DFT results

Compound; System; Method; Result
gaseous GaMe(SiMe3); name: methyl(trimethylsilyl)gallium; ωB97M-V//ωB97X-D3(BJ); "Ga 4p AO contribution to the ionized MO (vertical ionization) 52 %; Ga 4s AO contribution to the ionized MO (vertical ionization) 14 %; Si 3p AO contribution to the ionized MO (vertical ionization) 9 %; C 2p AO contribution to the ionized MO (vertical ionization) 8 %; H 1s AO contribution to the ionized MO (vertical ionization) 4 %; ionized-orbital character not attributable to occupied free-atom shells (vertical ionization) 8 %"
gaseous Ga(SiH3); name: (silyl)gallium; ωB97M-V//ωB97X-D3(BJ); "Ga 4p AO contribution to the ionized MO (vertical ionization) 32 %; Si 3p AO contribution to the ionized MO (vertical ionization) 31 %; Ga 4s AO contribution to the ionized MO (vertical ionization) 18 %; H 1s AO contribution to the ionized MO (vertical ionization) 8 %; ionized-orbital character not attributable to occupied free-atom shells (vertical ionization) 7 %; RMS radius of the orbital vacated by vertical ionization 2.1 Å"
gaseous GaMe(NHMe); name: methyl(methylamido)gallium; ωB97M-V//ωB97X-D3(BJ); "Ga 4p AO contribution to the ionized MO (vertical ionization) 38 %; Ga 4s AO contribution to the ionized MO (vertical ionization) 28 %; C 2p AO contribution to the ionized MO (vertical ionization) 16 %; ionized-orbital character not attributable to occupied free-atom shells (vertical ionization) 7 %; RMS radius of the orbital vacated by vertical ionization 1.8 Å"